Compound	Space group	System	Theory	Remark	Result
Ag3AuGeSb3	P4/mmm	-	rMS-RPBEl	doubtful: it includes the strain energy of another functional's geometry	ΔHf 0.14 eV per atom
Ba5Mg	C2/m	(100) slab, 20.5 Å thick layer	SOGGA	doubtful: it includes the strain energy of another functional's geometry	surface energy γ 0.36 J m⁻²
Pd3Bi2S2	I2_13	tin dopant on a bismuth site (SnBi), site fraction 1/8	r2SCAN+SOC	-	density of states N(E) averaged over approximately EF ± 0.4 eV 0.315 states/eV per atom
LaPtGe3	P2/m	(110) slab, 12.0 Å thick layer	r2SCAN+SOC	doubtful: it includes the strain energy of another functional's geometry	surface energy γ 0.90 J m⁻²